First-principles data

Calculations on amorphous InGaZnO4 bearing 6.9 OH per nm², with adsorbed NH3 (molecularly adsorbed at 0.86 per nm²) with r2SCAN+rVV10 (remark: one small patch, and a learned potential made the glass; the surface is metastable, as it has a lower form) yield a shortest bond from adsorbate N to surface Ga of 2.12 Å, a shortest hydrogen bond (N-H···O, from the adsorbate's H to the acceptor) of 1.87 Å and a largest change in N-H bond length on adsorption of 0.014 Å.